crystal	case	method	remark	film thickness from the topmost atom of the uncoated substrate to the topmost atom of the monolayer, ignoring hydrogen [Å]
pristine (0001) face of the α polymorph of Al2O3	ordered monolayer of the thiol C11H22S (R-SH → RS* + H*, R = undec-10-enyl, H* on a surface anion), 3.41 molecules/nm², 2 per cell	rev-vdW-DF2	this kind of calculation missed its lab check	11.3
bare Mo(110)	ordered monolayer of the phosphonic acid C12H11O3P (R-PO(OH)2 → RPO3H* + ½ H2, R = biphenyl-4-yl), 4.77 molecules per nm², 2 per cell	rev-vdW-DF2	this kind of calculation missed its lab check	11.6
clean monoclinic HfO2(-111)	ordered monolayer of the carboxylic acid C12H24O3 (R-COOH → RCOO* + H*, R = 11-hydroxyundecyl, H* on a surface anion), 2.29 molecules/nm², 1 per cell	rev-vdW-DF2	this kind of calculation missed its lab check	7.5
bare (111) surface of Cu2O	ordered monolayer of the alcohol C4H10O (R-OH → RO* + H*, R = butyl, H* on a surface anion), 3.23 molecules/nm², 1 per cell	rev-vdW-DF2	this kind of calculation missed its lab check; a non-stoichiometric surface may be more stable; protons moved, so the layer isn't quite the equation's product; includes a rearrangement of the surface	3.8
W(110) (clean surface)	ordered monolayer of the phosphonic acid C12H11O3P (R-PO(OH)2 → RPO3H* + ½ H2, R = biphenyl-4-yl), 4.04 molecules/nm², 2 per cell	rev-vdW-DF2	this kind of calculation missed its lab check	11.4
Co(0001) (clean surface)	ordered monolayer of the thiol C2H6S (R-SH → RS* + ½ H2, R = ethyl), 3.81 molecules/nm², 1 per cell	rev-vdW-DF2	this kind of calculation missed its lab check	3.4
TiO2 (anatase, (101) surface, no adsorbates)	ordered monolayer of the thiol C6H6S (R-SH → RS* + H*, R = phenyl, H* on a surface anion), 3.45 molecules/nm², 2 per cell	rev-vdW-DF2	this kind of calculation missed its lab check	4.4
bare Ru(0001)	ordered monolayer of the thiol C12H26S (R-SH → RS* + ½ H2, R = dodecyl), 4.54 molecules per nm², 2 per cell	rev-vdW-DF2	this kind of calculation missed its lab check	14.0